Calculated properties

- RhCo₄(110) surface (space group I4/m), slab thickness = 4.0 Å: RPBE electronic density of states near the Fermi level (within about 0.2 eV) 1.256 states/eV per atom, spin polarisation near the Fermi level -63.18 %, highest spin magnetic moment among all atomic sites 2.060 μB
- ordered In₀.₅GaAl₀.₅O₃ (space group Cm): DFT-PBEsol a-axis lattice constant 12.53 angstrom, lattice parameter b 3.110 angstrom, cell parameter along the c axis 5.904 angstrom
- B1 ScN(001) surface, slab thickness = 18.1 Å: SevenNet-l3i5 (machine-learned potential) surface energy σ 1.12 J/m²
- FeNiSi₂ (space group Pmn2₁): DFT-PBEsol average volume per atom 11.5 Å³/atom
- LiH (space group Fm-3m), (110) surface, 4.2 Å film: DFT-PBEsol valence band maximum below the vacuum level 3.92 eV
- Ge2Sb2Se2TeS2 (space group Cm): DFT (LDA) (remark: doubtful: the cell and its end members may not have kept one structure) Ge₂Sb₂Se₂Te₃–Ge₂Sb₂Se₂S₃ mixing energy (Cm endmembers as reference) 18.74 meV/atom
- MoOS (space group P4/nmm): DFT (LDA) theoretical bandgap 0.00 eV
- Ti₂NbAl₉ (space group C2/m), substitutional gallium on the aluminum site (site 1 of 4), 1 of 18 replaced: DFT-r2SCAN substitution energy -0.01 eV
- Sc₂AlN₃ (space group P2₁/m), neutral oxygen interstitial defect, 24-site supercell, all Δμ = 0 relative to the elemental phases: WC (remark: doubtful: it includes the strain energy of another functional's geometry) ΔE_f -1.63 eV
- GeBi₂Te₄ (space group R3m), atomically thin sheet, number of layers: 1: rev-vdW-DF2 theoretical minimum direct band gap 0.639 eV; vs experiment: bulk GeBi2Te4 (trigonal, R-3m): band gap 0.19 eV
- GaAl5 (space group C2/m): DFT-PBEsol electronic density of states near the Fermi level (within about 0.2 eV) 0.404 states/eV per atom
- ordered LaTa₀.₅Nb₀.₅O₄ (space group P2), substitutional yttrium on the lanthanum site (site 1 of 2), 1 of 4 replaced: DFT-r2SCAN a-axis lattice constant 5.257 angstrom, lattice parameter b 5.651 angstrom, cell parameter along the c axis 5.447 angstrom, mean distance between the dopant and its 8 nearest neighbours 2.421 angstrom, ΔV_atom/V_atom -2.738 %
- Nb(110) surface (space group Im3̄m), slab thickness = 4.6 Å: DFT-PBEsol electronic density of states near the Fermi level (within about 0.2 eV) 1.361 states/eV per atom
- SnSi4C5 (space group P3m1), neutral C vacancy (site 4 of 5), 30-atom cell: DFT-PBE (remark: doubtful) total spin magnetic moment of the cell 0.400 μB, highest spin magnetic moment among all atomic sites 0.037 μB
- In2O3 (space group C2/m), (001) surface, 19.8 Å film: DFT-PBEsol mean nearest-neighbor separation 2.115 angstrom, z_max − z_min of the slab's atomic positions 17.66 angstrom, minimum interatomic distance 2.065 angstrom
- orthorhombic GdScO₃(100) surface, slab thickness = 11.5 Å: DFT-HSE06 valence band maximum below the vacuum level 6.73 eV
- ordered YSc₁.₅Al₀.₅N₃ (space group Pmmm): DFT-PBE density 4.771 g/cm^3, mean nearest-neighbor separation 2.265 angstrom, a-axis lattice constant 3.255 angstrom, lattice parameter b 4.638 angstrom, cell parameter along the c axis 9.770 angstrom, average nearest-neighbor distance around Sc (CN = 6) 2.308 angstrom
- ordered In₀.₅Ga₀.₅Se (space group P6̄m2), substitutional lead on the gallium site, 1 of 8 replaced: PBE+D3(BJ) a-axis lattice constant 3.950 angstrom, cell parameter along the c axis 16.26 angstrom, mean distance between the dopant and its 4 nearest neighbours 2.786 angstrom, ΔV_atom/V_atom 2.761 %
- BiSbTe3, neutral Bi-on-Sb antisite in a sheet, 20-atom cell: HSE06@PBE CBM depth below vacuum 4.21 eV
- Sn₃Se₂Te(112̄0) surface (space group P3̄m1), slab thickness = 4.4 Å: revTPSS CBM depth below vacuum 3.59 eV
- CaLaCd₂, slab model of the (110) surface, film thickness ~11 Å: rVV10 electronic density of states near the Fermi level (within about 0.2 eV) 0.811 states/eV per atom
- GaAlSe₃ (space group R3c): DFT-PBEsol (remark: doubtful: it includes the strain energy of another functional's geometry) enthalpy of formation -0.67 eV atom⁻¹
- RuIrO₄(010) surface (space group Cmmm), slab thickness = 9.5 Å: DFT-PBEsol electronic density of states near the Fermi level (within about 0.2 eV) 0.571 states/eV per atom
- GeSi2N4 (space group P21/m), (001) surface, 13.6 Å film: HSE06@PBE CBM depth below vacuum 3.58 eV
- ordered InTe₀.₅Se₀.₅ (space group R3m): PBE+D3(BJ) enthalpy of formation -0.36 eV atom⁻¹
- beta-Si₃N₄ (space group P6₃/m), neutral nitrogen monovacancy (site 2 of 2), Si-rich environment, 28 atoms per supercell: MACE-MPA-0 (machine-learned potential) ΔE_f 2.74 eV
- ordered Sc₀.₈Al₀.₂N (space group C2/m): DFT-r2SCAN theoretical largest E_g near the Fermi energy 0.631 eV, theoretical E_LUMO − E_HOMO 0.631 eV
- AlBNP (space group P3m1), neutral N vacancy, 36-atom cell, from the pure elements: PBE+D3(BJ) (remark: doubtful) ΔE_f 3.40 eV
- RbYCdAs₂(010) surface (space group Cmc2₁), slab thickness = 7.5 Å: DFT-PBEsol theoretical minimum direct band gap 0.492 eV
- FeB-type HfSi (space group Pnma), neutral Hf vacancy, 32-atom cell: DFT-PBE avg. 1NN radial relaxation around the defect (+ outward, − inward) -0.079 angstrom, largest displacement of a host atom 0.112 angstrom
- TaWS₄ (space group P6̄m2), substitutional lanthanum on the tantalum site, 1 of 4 replaced: PET-MAD-S 1.6 (machine-learned potential) (remark: doubtful: it includes the strain energy of another functional's geometry) substitution energy 1.96 eV
- Cs₂O(112̄0) surface (space group R3̄m), slab thickness = 10.7 Å: PBE+D3(BJ) valence band maximum below the vacuum level 2.11 eV